Simulation summary

We ran HSE06 with r²SCAN's spin-orbit shift on the 2D heterostructure TiNBr/SnSe₂ and found that its calculated energy gap of SnSe₂ is 1.452 eV and its calculated energy gap of TiNBr is 1.597 eV. We ran r2SCAN meta-GGA on platinum replacing nickel at the NiSi₀.₅Ge₀.₅(101̄)-on-Si₀.₅Ge₀.₅(111) interface (1.88×10¹⁴ per cm²) (remark: an idealized interface; this method failed its lab check) and found that its Schottky barrier height for electrons is 0.32 eV and its Schottky barrier height to p-type material, φ_Bp is 0.28 eV. When P63/mmc WS2(0001) on F-43m InP(111)B is calculated with r²SCAN+rVV10, the work of separation is 0.33 J/m2, the minimum distance across the interface d_min is 3.02 angstrom and the interfacial dipole shift is -0.33 eV. We ran r²SCAN+rVV10 on P-3m1 Ag2BaS2(0001) on R-3m SnSb2Te4(0001) and found that its work of separation is 0.54 J/m2, its minimum distance across the interface d_min is 2.84 angstrom and its interfacial dipole shift is 0.46 eV. When Se in place of As or P at the interface of In0.5Al0.5As on InP(001) (1.43×10¹⁴ per cm²) is calculated with HSE06 hybrid DFT, the E_seg (relative to bulk InP) is 0.00 eV, the E_seg (relative to bulk In₀.₅Al₀.₅As) is -0.09 eV and the dopant energy in bulk In₀.₅Al₀.₅As relative to bulk InP is 0.09 eV. We ran r2SCAN meta-GGA on a crystalline Pt₃Al/a-ZrO₂ stack, with 7 O/nm² at the interface (remark: a learned potential made the glass; this method failed its lab check) and found that its effective work function is 5.623 eV. We ran r²SCAN+rVV10 on Pbam Ru5Si3(010) on Pnna BiNbO4(100) and found that its minimum distance across the interface d_min is 1.66 angstrom and its interfacial dipole shift is 0.58 eV. We ran r2SCAN meta-GGA on a Mo₃P contact on AlSb(001) and found that its interfacial energy per unit area (γ_int) is 1.15 J/m2. When cubic CdS(110) grown on InGaAs₂(112) [zincblende (110)], lattice match 2 is calculated with r²SCAN+rVV10 (remark: not checked against measurements), the valence band offset ΔE_v (positive if lower in InGaAs₂) is -1.24 eV and the conduction band offset ΔE_c (positive if lower in InGaAs₂) is 0.04 eV. We ran r²SCAN with hybrid band edges on amorphous Al0.8Sn0.2O1.6 on GaN (remark: a learned potential made the glass) and found that its valence band offset ΔE_v (positive if lower in Al₀.₈Sn₀.₂O₁.₆) is 1.509 eV. We ran r2SCAN meta-GGA on a ScZn contact on Ga₂AsP(001) and found that its interfacial energy per unit area (γ_int) is -0.80 J/m2. We ran r2SCAN meta-GGA on a crystalline ScVN₂/a-Al₂O₃ stack, with 7 O/nm² at the interface (remark: a learned potential made the glass; this method failed its lab check) and found that its effective work function is 3.924 eV. When YRh on GaN(0001) is calculated with r2SCAN meta-GGA, the interfacial energy per unit area (γ_int) is 1.03 J/m2. We ran r²SCAN+rVV10 on Fm-3m HfO2(110) on P21/c La2SiO5(100) and found that its work of separation is 1.39 J/m2, its minimum distance across the interface d_min is 2.10 angstrom and its interfacial dipole shift is 0.78 eV. We ran r²SCAN+rVV10 on V₃Sb(110) grown on tetragonal BaTiO₃(110) (remark: this method failed a lab check: work of separation) and found that its work of separation is 2.67 J/m2. We ran r²SCAN+rVV10 on Fd-3m TiW(110) [bcc (110)] on I4/m Nb5Te4(100) and found that its work of separation is 1.31 J/m2, its minimum distance across the interface d_min is 2.66 angstrom and its contact potential difference Φ(TiW) − Φ(Nb₅Te₄) is 0.52 eV.